{"compound": "Cd4MnSe2Te3", "space_group": "Imm2", "method": "r2SCAN+rVV10", "remark": "not the ground state", "reciprocal of the direction-averaged inverse hole effective mass [m₀]": 0.229, "largest local magnetic moment (spin contribution) [Bohr magnetons]": 4.535}
{"compound": "In2GaAlSb4", "space_group": "I-4", "method": "r2SCAN+SOC", "reciprocal of the direction-averaged inverse hole effective mass [m₀]": 0.057}